First-principles data

Formula & Case & Method & min. Ir-Ir bond distance [Å] & Longest Ir–Ir bond [Å] & Ir–As(ads) bond length [Å] \\
\hline
(2×2)-O_fcc/Ir(111) at θ_O = 0.25 & surface Ir atom (bonded to 9 Ir, and to As of the adsorbate; 1.2 Å below the adsorbate-free surface's top heavy atom) beside intact adsorbed AsH3, 0.98 nm⁻² coverage & r2SCAN+rVV10 & 2.73 & 2.75 & 2.38 \\